Computed values

Q: What does DFT-PBEsol give for Au2GeSb (space group #166)?
A: The ΔEf is 0.00 eV atom⁻¹.

Q: What does r²SCAN+SOC give for a neutral vacant Cu site (site 1 of 3) in AuCu5 (space group #65) (gold-rich, 36 atoms/cell) (remark: doubtful: it includes the strain energy of another functional's geometry)?
A: The ΔEf is 0.72 eV.

Q: What does M08-SO give for Ca2CdI6 (space group #162)?
A: The calculated largest energy gap near the Fermi level is 5.469 eV and the calculated HOMO-LUMO energy gap ΔEHL is 5.469 eV.

Q: What does RS-DDH+SOC give for YTa3N6 (space group P21/m)?
A: The calculated largest energy gap near the Fermi level is 1.083 eV and the calculated HOMO-LUMO energy gap ΔEHL is 1.083 eV.

Task: estimate the DFT-HSE06 result for the (010) facet of Pd4AuIn (space group #12) (d_slab = 7.8 Å).
Answer: E_vac − EF 4.83 eV

Q: What does HISS give for the (100) facet of SrCrMn2F8 (space group #65) (d_slab = 10.5 Å) (remark: not the ground state)?
A: The net magnetic moment μ is 1.17 Bohr magnetons per atom.

Q: What does DFT-PBEsol give for the (001) facet of Ta8Pt (space group #69) (d_slab = 20.5 Å)?
A: The E_vac − EF is 4.82 eV.

Task: estimate the DFT-HSE06 result for Li substituting for Zn in Zn3N2 (space group Ia-3) (1 in 24).
Answer: substitution energy E_sub 0.27 eV